We ran optB88-vdW//r2SCAN+rVV10 on the reaction [C4H9S]* + Co(CO)3(NO) → [C4H9S]Co(CO)2(NO)* + CO at a full inhibitor layer of butanethiol (bound by BuSH → C4H9S* + ½ H2; 6.1 per nm²), less one molecule per cell, on clean (111) surface of copper (1.48 nm² supercell) (remark: not checked against measurements) and found that its reaction energy from the separated reactants to the adsorbed products is 0.96 eV and its overall reaction energy, separated reactants to separated products is 0.80 eV. We ran r2SCAN+rVV10 on the reaction MoO2Cl2 → MoOCl* + O* + Cl* (in which further bonds part too) on pristine W-terminated WC(0001) surface (0.88 nm² supercell) (remark: not checked against measurements; other bonds change too) and found that its reaction energy before product desorption, relative to the separated reactants, with the surface annealed is -5.93 eV. We ran HSE06-D3(BJ)//r2SCAN+rVV10 on the reaction [C4H9S]* + Y(MeCp)3 → MeCp* + [C4H9S]Y(MeCp)2 (Y(MeCp)3 = tris(methylcyclopentadienyl)yttrium) at a full inhibitor layer of butanethiol (bound by BuSH + OH* → C4H9S* + H2O; 3.3 per nm²) on amorphous HfO2 with 6.7 OH per 100 Å² of surface (1.19 nm² supercell) (remark: not checked against measurements; one patch of a glass that a learned potential made) and found that its overall reaction energy, separated reactants to separated products is 1.11 eV. When the reaction Ge-H* + Hf(NMe2)4 → Ge-NMe2* + HfH(NMe2)3 (Hf(NMe2)4 = tetrakis(dimethylamido)hafnium) on Ge(100)-(2×1) with two H per dimer, one on each dimer atom (1.28 nm² supercell) is calculated with optB88-vdW//r2SCAN+rVV10 (remark: not checked against measurements), the reaction energy from the separated reactants to the adsorbed products is -0.11 eV, the overall reaction energy, separated reactants to separated products is 0.75 eV and the by-product desorption energy is 0.86 eV.